Calculated properties

ScAu5 (P4/mmm) by r²SCAN => resistivity at 300 K 15.4 μΩ cm
Zr3C2 (R3m) by GGA-PBEsol => resistivity at 300 K 39.5 μΩ cm
RuNi (P4/nmm, no. 129) by GGA-PBEsol => resistivity at 300 K 9.7 μΩ cm
BaCuSi (P-6m2, no. 187) by r²SCAN => resistivity at 300 K 31.4 μΩ cm
RhCuAl6 (P4/mmm, no. 123) by r²SCAN => resistivity at 300 K 15.5 μΩ cm
Cd3Zr (P4/mmm, no. 123) by GGA-PBEsol => resistivity at 300 K 11.7 μΩ cm
ZrTiCSe (P-6m2, no. 187) by r²SCAN => resistivity at 300 K 23.0 μΩ cm
CaLaPt4 (F-43m) by GGA-PBEsol => resistivity at 300 K 34.0 μΩ cm